| Compound | Space group | Case | Method | Remark | Result |
|---|---|---|---|---|---|
| GaN (gallium nitride) | - | Be-Fe pair (BeGa–FeGa), charge 0, spin 3, about C1 symmetry, nucleus: Fe with 4 N at 1.96 to 1.98 Å, part of the defect and with the most spin | PBEsol on HSE06 geometries | a state with opposed spins is lower; not HSE06's ground state; not a gapped ground state in this method | atomic spin population (Voronoi partitioning) 3.844 electrons |
| amorphous InGaZnO₄ with 6.9 OH/nm² | - | band of the bend of OH bonded to Al and In (the higher in wavenumber of 2 such; one mode per cell) at the reacting site before the step O-AlCl2* + H2O → O-AlCl(OH)* + HCl (earlier: AlCl3 monomer binds at O-H and loses Cl as HCl), supercell cross-section 1.2 nm² | GGA-PBEsol | not checked against measurements; one small patch, and a learned potential made the glass; rough, from few k-points | sum of the two in-plane components of the infrared intensity per cell 63 km/mol |
| non-crystalline Ga-Zn oxide of metal composition Ga:Zn = 1:5 | - | O atom (bonded to 1 Ga and 3 Zn; 3.08 Å from the defect) at an O vacancy holding one H (charge +1; as H on metal; the missing O was bonded to 4 Zn; nearest metals Zn at 1.9 Å, Zn at 2.0 Å, Zn at 2.0 Å, Zn at 2.4 Å and Zn at 3.1 Å) | LAK on r2SCAN geometries | such values missed their lab check; a learned potential made the glass | nuclear quadrupole coupling constant C_Q of ¹⁷O 5.04 MHz |
| the reaction TaCpN* → Ta(Cp)* + N* on N-terminated ε-TaN(10-11) | - | - | optB88-vdW//rev-vdW-DF2 | this method puts whole depositions too far uphill | ΔrE for separately adsorbed species 0.66 eV |
| initially bare Ir(111), after adsorbing 3.9 O per nm² | - | removal of one surface atom as IrO3(g), 0.76 nm² cell | r2SCAN+rVV10 | not checked against measurements; an upper bound | removal energy at the easiest site found, with any ligands taken from the surface 7.36 eV |
| non-crystalline In-Ga oxide of metal composition In:Ga = 1:2 | - | O atom (bonded to 4 Ga; 2.56 Å from the defect) at interstitial H (charge +1; as a hydroxyl; nearest metals Ga at 2.3 Å, Ga at 2.5 Å, Ga at 2.6 Å, In at 2.8 Å and In at 2.9 Å) | HSE06 on r2SCAN geometries | such values missed their lab check; a learned potential made the glass | nuclear quadrupole coupling constant C_Q of ¹⁷O 2.54 MHz |
| decomposition of adsorbed Hf(HCl)(NH)Cl₂ to adsorbed Hf(NH)Cl₂ and adsorbed HCl on Hf/N-terminated HfN(100) | - | - | harmonic transition-state theory on optB88-vdW//rev-vdW-DF2 | the same calculation in rev-vdW-DF2 missed its lab check on barriers; freeing the products takes more than this barrier; a reactant or product has no intact minimum; further bonds break past the saddle | log10 of the rate constant of the forward reaction in s⁻¹ at 200 °C 11.3; log10 of the rate constant of the forward reaction in s⁻¹ at 300 °C 11.6; log10 of the rate constant of the forward reaction in s⁻¹ at 400 °C 11.8 |
| bare Cu(111) slab | - | C atom (in a molecule with no bond to the surface; bonded to 2 H, N and C; one of 3 alike) of intact adsorbed NEt3, surface concentration Γ = 1.14 nm⁻² | PBEsol ΔSCF on r2SCAN+rVV10 geometries | not checked against measurements; a charge-transfer final state, so the main line may lie higher | core-level C 1s binding-energy shift (relative to C bonded to 2 H, N and C in gaseous NEt3, after adding the adsorbate-free surface's work function) -0.87 eV |
| hydroxylated α-Al2O3(0001), with 15.3 bridging OH per nm² | - | ordered monolayer of the aminosilane C15H35NOSi (O-H* + R-SiMe2(NMe2) → O-SiMe2R* + HNMe2, R = 11-hydroxyundecyl), 2.56 molecules per nm², 2 per cell | r2SCAN+rVV10 on rev-vdW-DF2 geometries | not checked against measurements | monolayer formation energy per molecule from the uncoated substrate and the vapor (negative values favorable) -1.16 eV |
| aqueous reaction Si(NHSiH₃)₂(NH₂)-NHSiH₃ + HF₂⁻ (Si–N scission, SiN_x cluster model) | - | associative pathway, 3 additional explicit waters, etchant concentration 1 mol/L | r2SCAN-D4/SMD//B3LYP-D4 | this method missed its lab check; in ωB97M-V/SMD it lies below a neighboring minimum, so is no barrier from that side | relative Gibbs energy of TS2 (2 H transfers, 25 °C, separated reactants = 0) 23.6 kJ mol⁻¹ |
| an O vacancy with added 2 H near the interface of amorphous Al2O3 on ZnO(11-20) | - | 0.5 Å into the amorphous Al2O3 from interface 1 | HSE06 hybrid DFT | one site in one model; a metastable level; this method missed its lab check | +1/0 trap level above the ZnO valence band edge 1.09 eV |
| non-crystalline Ga-Zn oxide of metal composition Ga:Zn = 2:1 | - | Ga atom (bonded to 4 O; 3.50 Å from the defect) at interstitial H (charge -1; as H on metal; nearest metals Ga at 1.6 Å, Zn at 1.8 Å, Zn at 3.0 Å, Ga at 3.4 Å and Ga at 3.4 Å) | LAK on r2SCAN geometries | such values missed their lab check; a learned potential made the glass; usually not the lowest form at this charge | ⁷¹Ga quadrupolar coupling constant C_Q 18.2 MHz |
| monoclinic hafnium oxide | P2₁/c | Ti-N pair (Ti_Hf–Nᵢ), charge +2, spin 1/2, about C1 symmetry, nucleus: Ti with 7 O at 1.88 to 2.22 Å and 1 N at 2.59 Å, part of the defect, 2.59 Å from the atom with the most spin | r2SCAN on HSE06 geometries | - | atomic spin population (Voronoi partitioning) 0.006 electrons |
| H-covered Ge(110) with one adatom bound to each topmost Ge | - | etch step (*Ge)(*GeH)2Ge(OCH3) + HF(g) → (*Ge)(*GeH)GeF(OCH3) + *GeH2 (HF breaking the Ge-Ge chain bond), supercell cross-section 1.36 nm² | rev-vdW-DF2//r2SCAN+rVV10 | r2SCAN+rVV10 missed its lab check on barriers | energy barrier from the adsorbed reactants to the transition state 2.01 eV; ΔETS vs. isolated reactants 1.55 eV; backward activation energy Ea,b 0.90 eV |
| non-crystalline In-Zn oxide of metal composition In:Zn = 1:5 | - | O atom (bonded to 1 In and 3 Zn; 2.75 Å from the defect) (the lower in shift of 2 such) at an O vacancy holding two H (charge 0; as two H on metals; the missing O was bonded to 4 Zn; nearest metals Zn at 1.9 Å, Zn at 1.9 Å, Zn at 2.3 Å, Zn at 2.4 Å and Zn at 3.1 Å) | r2SCAN meta-GGA | not checked against measurements; a learned potential made the glass; with the core hole its sign may differ | O 1s XPS binding energy shift (initial-state approximation) referenced to the mean of all O sites in the defect-free film -0.18 eV; initial-state ΔBE(O 1s) vs. the same atom without the defect -0.16 eV |
| bare (110)-oriented RuAl surface | - | ordered monolayer of the carboxylic acid C7H6O2 (R-COOH → RCOO* + ½ H2, R = phenyl), areal density 3.99 nm⁻², 2-molecule supercell | rev-vdW-DF2 | this kind of calculation missed its lab check; r2SCAN+rVV10's magnetism here may be an artefact; such changes were mostly too negative | ΔWF upon coating -1.53 eV |
| GaAs (gallium arsenide) | - | Hf dopant on a Ga site (HfGa), charge 0, spin 1/2, about D2 symmetry, nucleus: As with 4 Ga at 2.44 to 2.46 Å, 6.23 Å from the atom with the most spin, mean of 4 alike | HSE06 hybrid DFT | the isotropic part lacks core polarization; in a test radical the isotropic part was over 25% off the all-electron value | A_iso(⁷⁵As) 13.9 MHz; ⁷⁵As anisotropic hyperfine constant b (A∥ = a + 2b) 1.22 MHz |
| (0001)-oriented hexagonal La₂O₃ with a hydroxylated surface carrying 10.0 OH sites per nm² | - | surface O atom (bonded to H and 2 La, and to Zr of the adsorbate; 0.1 Å above the adsorbate-free surface's top heavy atom) beside the adsorbed product of the step O-H* + Zr(NMe2)4 → O-Zr(NMe2)3* + HNMe2, surface concentration Γ = 0.83 nm⁻² | r2SCAN+rVV10 | one of several forms of this termination; the surface is metastable, as it has a lower form; the product may have lower forms | d(O–H) 0.96 Å; d(O–La) 2.57 Å; O–Zr(ads) bond length 2.25 Å |
| 4H-silicon carbide | - | C-S pair (CSi–SC), 4H polytype, charge +1, spin 1/2, on the hexagonal site of C and the quasi-cubic site of Si, about Cs symmetry, nucleus: C with 1 C at 1.56 Å and 3 Si at 1.89 to 1.96 Å, 1.56 Å from the atom with the most spin, mean of 2 alike | HSE06 hybrid DFT | - | isotropic HFCC for ¹³C -16.3 MHz; dipolar ¹³C hyperfine coupling constant T (A∥ = a_iso + 2T) 1.56 MHz; atomic spin population (Voronoi partitioning) 0.013 electrons; site-projected net spin of s character (PAW sphere) -0.003 electrons; p contribution to the site's PAW-sphere spin magnetisation -0.009 electrons |
| F-43m AlAs containing 3.4×10²⁰ cm⁻³ of Si_Al defects (1.56% of Al sites) | - | non-SOC calculation, ordered array of neutral impurities, host at its undoped r2SCAN lattice constants | HSE06 on r2SCAN geometries | this method missed its lab check | EF − EV 2.264 eV; electron Drude effective mass 0.376 m_0; unscreened plasma energy ħω_p 1.12 eV |
| amorphous In-Ga-Zn oxide (In:Ga:Zn = 5:1:3) | - | In atom (with a share of the trapped electrons; neighbours O at 2.15, 2.17, 2.26 and 2.60 Å; nearest metal Zn at 2.61 Å; 3.01 Å from the defect) at interstitial H (charge -1; as a hydroxyl; nearest metals Zn at 2.4 Å, Zn at 2.5 Å, In at 2.7 Å, In at 3.0 Å and Zn at 3.1 Å) | LAK on r2SCAN geometries | such values missed their lab check, which had only other elements; a learned potential made the glass; it may ionize in a larger cell; metals trap two of the electrons, and in HSE06 such forms are almost never as stable as charge +1 | C_Q(¹¹⁵In) -296 MHz; electric field gradient asymmetry parameter 0.36 |
| α-cristobalite SiO2(101) with 4.9 single silanols per nm² | - | band of the bend of OH bonded to Si (mixed with the Si-O stretch of OH bonded to Si; motion of the slab's own bonds; the higher in wavenumber of 2 such; 2 modes per cell) at the reacting site before the step O-SiMe3* + AlMe3 → O-AlMe2* + SiMe4 (earlier: SiMe3(NMe2) binds at O-H and loses NMe2 as HNMe2), 1.6 nm² cell | r2SCAN+rVV10 | not checked against measurements | infrared intensity per cell for polarization perpendicular to the surface 0.5 km/mol |
| one Nb atom filling a single Ni vacancy 4.3 Å beneath the Al-terminated (100) facet of NiAl | - | - | r2SCAN+rVV10 on rescaled rev-vdW-DF2 geometries | the same calculation in rev-vdW-DF2 missed its lab check on pure metals; the clean slab may be magnetic | Nb-for-Ni substitutional energy E_subst (reference states: pure solid Nb, pure ferromagnetic solid Ni) 2.79 eV |
| MgO | Fm-3m | Pd on Mg's site, net spin 1 μB at charge +1 and 2 μB at charge 0 | HISS | such barriers missed their lab check, and real ones can be far lower | Eb,n (classical, CC diagram, q = +1 before capture) 1.61 eV; activation barrier for capture of an electron at charge +1, Marcus model 1.97 eV; Marcus barrier for hole capture in charge state 0 0.15 eV |
| BH₂ on Rh(211) with 1.7 hfac nm⁻² preadsorbed | - | 1.78 nm² cell, hfac: hexafluoroacetylacetonate | RPBE//rev-vdW-DF2 | the same calculation in rev-vdW-DF2 missed its lab check on clean surfaces; the layer has a lower arrangement that the search missed; the search may have missed a lower arrangement of the layer; the clean surface's cell may differ in width | weakening of adsorption relative to the clean surface (positive if weaker) 0.24 eV |
| GaN in the P63mc structure containing 6.1×10²⁰ mercury impurities per cubic centimeter on 1.39% of the gallium lattice positions | - | non-SOC calculation, ordered array of neutral impurities, host at its undoped r2SCAN lattice constants | LAK on r2SCAN geometries | not checked against measurements; its carriers are neither clearly free nor bound | mag. moment/dopant 0.99 μB; magnetic moment of the mercury atom 0.07 μB; spin magnetic moment on the atoms coordinating Hg 0.43 μB |
| TiBr₄ adsorbed on an aluminum-terminated Al₃Ti(110) slab precovered with 17.1 hydrogen atoms per nm² | - | cell cross-section 1.4 nm^2 | optB88-vdW//rev-vdW-DF2 | the same calculation in rev-vdW-DF2 missed its lab check on clean surfaces; the program warned about an electronic state; the search may have missed a lower arrangement of the layer; it binds differently on the clean surface | weakening of adsorption relative to the clean surface (positive if weaker) 0.86 eV |
| cleavage of the Si–O bond by HF in water for the Si(OH)₃-OSi(OH)₃ cluster model of SiO₂ | - | associative pathway, 4 additional explicit waters, etchant concentration 1 mol/L | LC-ωPBE-D3(BJ)/SMD//B3LYP-D4 | this method missed its lab check | Δ‡G at 25 °C (greatest increase from the reactants or any preceding local minimum) 60.0 kJ mol⁻¹; log10 k (Eyring, per bond, k in s⁻¹, 25 °C, 1 M etchant) 2.3 |
| (001)-oriented polar orthorhombic ZrO₂ (space group Pca2_1) between short-circuited zirconium-terminated ZrN(111) electrodes | - | monodomain film of 8 cation layers, rocksalt ZrN electrodes strained to the film lattice, sharp interfaces, P relative to cubic fluorite | TASK on r2SCAN+rVV10 geometries | the same calculation in r2SCAN+rVV10 missed its lab check; the electrode is strained by up to 6.2%; a band edge is near the Fermi level in r2SCAN+rVV10, so carriers may spill into the film; electrons in the film probably pin an interface's barrier; includes any change in the interface's bonding | ΔφBn on switching P from pointing toward the electrode to pointing away from it 0.84 eV |
| aqueous conversion of [WO2(C3H3O4)2(OH)]⁻ (octahedral, singlet, ligand bound by 3 carboxyl O, protonated at carboxyl O ×2) to [WO(C3H2O4)(C3H3O4)(OH)2]⁻ (octahedral, singlet, ligand bound by 3 carboxyl O, protonated at carboxyl O) | - | balanced by liquid water; ligand, in any protonation state: malonate | ωB97M-V/SMD//B3LYP-D4 with 12 explicit outer waters and a learned potential's vibrations | not checked against measurements; unsure by about 10 kJ/mol | ΔG°(25 °C) 2.0 kJ mol⁻¹ |
| W–N bond cleavage in WO₂(OH)-NHWO₂OH (a cluster model of an oxidized tungsten nitride surface) by OH⁻ in aqueous solution | - | hydrolytic pathway, 1 M etchant, 3 added explicit waters | LC-ωPBE-D3(BJ)/SMD//B3LYP-D4 | this method missed its lab check; includes the metal's uptake of water; the metal may hold too few waters; forms with a further bridge, which can be much lower, were left out | Gibbs free energy of association of the separated reactants into the reactant complex at 25 °C -117.4 kJ mol⁻¹; Gibbs energy of activation Δ‡G from separated reactants (tungsten–nitrogen bond cleavage, T = 25 °C) -103.2 kJ mol⁻¹; ΔG of the product complex vs. separated reactants (25 °C) -183.0 kJ mol⁻¹ |
| Os (osmium) | P6₃/mmc | vacancy-assisted Pt migration, substitutional on the Os site, paired with V_Os | r2SCAN meta-GGA | - | Bader charge of Pt in the lowest-energy configuration -0.47 e; Pt magnetic moment in the lowest-energy configuration 0 μB; relaxation volume in the lowest-energy state -3.1 Å³; nearest platinum-osmium separation in the lowest-energy state 2.69 Å |